Q: What does LAK give for hexagonal TiCrP [P6̄2m] (under biaxial strain of +2.4% in the (0001) plane, other dimensions fixed)?
A: The density of states within about 0.2 eV of the Fermi level is 0.514 states/eV per atom.

Task: estimate the DFT (LDA) result for tetragonal Al₄N₃Sb [P4̄m2].
Answer: density of states within about 0.2 eV of the Fermi level 0.319 states/eV per atom

Q: What does DFT-PBEsol give for TiIrCu4 [F-43m] (+1.2% biaxial strain in the (001) plane)?
A: The density of states within about 0.2 eV of the Fermi level is 0.795 states/eV per atom, the energy relative to the unstrained cell is 3.690 meV/atom and the mean in-plane stress, positive in tension is 3.923 GPa.

Q: What does SCAN give for cubic TiGa₃ [Pm3̄m] (constrained to the TiAl₃ lattice)?
A: The density of states within about 0.2 eV of the Fermi level is 0.532 states/eV per atom and the mean Fermi velocity is 5.859 10⁵ m/s.

Q: What does DFT-r2SCAN give for monoclinic NiPt₂PdSi₄ [Pm] (remark: doubtful: the average over energy may be far from the value at the Fermi level itself, and can even change the other way)?
A: The density of states within about 0.2 eV of the Fermi level is 0.253 states/eV per atom.

Task: estimate the AM05 result for orthorhombic Ti₂MoN₃ [Immm] (at 3 GPa).
Answer: density of states within about 0.2 eV of the Fermi level 0.445 states/eV per atom

Task: estimate the DFT-PBEsol result for orthorhombic IrRu₅ [Cmmm] (under biaxial strain of -3% in the (001) plane, other dimensions fixed).
Answer: density of states within about 0.2 eV of the Fermi level 0.894 states/eV per atom, energy relative to the unstrained cell 68.93 meV/atom and mean in-plane stress, positive in tension -28.93 GPa

Task: estimate the WC result for orthorhombic SrPd₂In [Pmmn].
Answer: density of states within about 0.2 eV of the Fermi level 0.365 states/eV per atom

Q: What does SCAN+rVV10 give for orthorhombic Nb₃AlN [Cmcm]?
A: The density of states within about 0.2 eV of the Fermi level is 0.533 states/eV per atom.

Q: What does TM give for monoclinic MnVSe₃ [P2₁/m]?
A: The density of states within about 0.2 eV of the Fermi level is 0.393 states/eV per atom and the largest spin moment on one atom is 3.498 μB.

Task: estimate the DFT (LDA) result for cubic NiAl [P2₁3].
Answer: density of states within about 0.2 eV of the Fermi level 0.351 states/eV per atom

Task: estimate the TM result for PtPd3Ni4 [I4/mmm] (-3% biaxial strain in the (001) plane).
Answer: density of states within about 0.2 eV of the Fermi level 1.305 states/eV per atom, spin polarisation near the Fermi level -71.62 % and largest spin moment on one atom 0.794 μB